Calculated properties

| Formula | Space group | Case | Method | Remark | Result |
|---|---|---|---|---|---|
| Ba₃SiO₅ | I4/mcm | Bi replacing Ba (BiBa) (10-fold site), site fraction 1/12 | r2SCAN+D3(BJ)-ATM | - | calculated largest energy gap near the Fermi level 1.160 eV; calculated electronic gap between occupied and empty levels 1.160 eV |
| ScZn3InO6 | R3m | neutral Zn vacancy (site 3 of 3), 33-atom cell | DD-RSH-CAM | doubtful: a hybrid seldom loses a moment, so this one has probably kept a false state from its start | calculated largest energy gap near the Fermi level 0.589 eV; calculated electronic gap between occupied and empty levels 0.016 eV; net spin magnetization integrated over the cell 0.000 Bohr magnetons; largest on-site spin moment 0.821 Bohr magnetons |